Simulation summary

## AlH₃* → AlH₂* + H* on Ni(111)
harmonic transition-state theory on r2SCAN+rVV10//rev-vdW-DF2 results
remark: the same calculation in rev-vdW-DF2 missed its lab check on barriers; a reactant or product has no intact minimum; further bonds break past the saddle
log10 of the forward rate constant in s⁻¹ at 200 °C: 12.9
log10 of the forward rate constant in s⁻¹ at 300 °C: 13.0
log10 of the forward rate constant in s⁻¹ at 400 °C: 13.0
log10 of the probability of reaction per surface impingement from the gas at 300 °C: 0.0

## surface reaction Co(CH₃N(CH₃)CH₂CHN(CH₃)CH₃)_ads → Co_ads + CH₃N(CH₃)CH₂CHN(CH₃)CH₃_ads on Co(0001)
harmonic transition-state theory on optB88-vdW//rev-vdW-DF2 results
remark: the same calculation in rev-vdW-DF2 missed its lab check on barriers
log10 of the forward rate constant in s⁻¹ at 200 °C: 3.7
log10 of the forward rate constant in s⁻¹ at 300 °C: 5.4
log10 of the forward rate constant in s⁻¹ at 400 °C: 6.5
common logarithm of the rate constant of the back reaction in s⁻¹ per site, at 300 °C and unit coverages: 7.0

## reaction Ti(N(CH3)2)2(NH2)Cl* → Ti(N(CH3)2)2Cl* + NH2* on N/Ti-terminated TiN(100)
harmonic transition-state theory on rev-vdW-DF2 results
remark: this method missed its lab check on barriers
log10 of the forward rate constant in s⁻¹ at 200 °C: -2.4
log10 of the forward rate constant in s⁻¹ at 300 °C: 0.5
log10 of the forward rate constant in s⁻¹ at 400 °C: 2.5
common logarithm of the rate constant of the back reaction in s⁻¹ per site, at 300 °C and unit coverages: 10.3

## MoHO₂Cl* → MoO₂Cl* + H* on Mo(110)
harmonic transition-state theory on rev-vdW-DF2 results
remark: this method missed its lab check on barriers; the barrier may be too low, as DFT didn't follow the whole path
log10 of the forward rate constant in s⁻¹ at 200 °C: 8.4
log10 of the forward rate constant in s⁻¹ at 300 °C: 9.1
log10 of the forward rate constant in s⁻¹ at 400 °C: 9.7
common logarithm of the rate constant of the back reaction in s⁻¹ per site, at 300 °C and unit coverages: 7.5